First-principles data

rutile titania (P42/mnm), Al on the Ti site, charge +1, spin 1, about Cs symmetry, nucleus: Ti with 6 O at 1.83 to 2.15 Å, 2.15 Å from the atom with the most spin by r²SCAN on HSE06 geometries -> CQ(⁴⁷Ti) 20.3 MHz, Voronoi spin population of the atom -0.035 electrons